DFT results

According to r2SCAN+rVV10, Ca1 Ga4 Ni1 Pd2 (R-3m) has a density of states within about 0.4 eV of the Fermi level of 0.371 states/eV per atom.

According to PET-OMat-S (machine-learned potential), the point defect Cu_i^{×} in Ag2 Ge1 Mn1 S4 (I-4) (32-atom supercell, elemental reference states) has a formation energy of 1.1 eV.